First-principles data

Compound; Space group; Theory; V/N [Å^3/atom]
Cs2CdTe2; Ibam, #72; HSE06 hybrid DFT; 46.6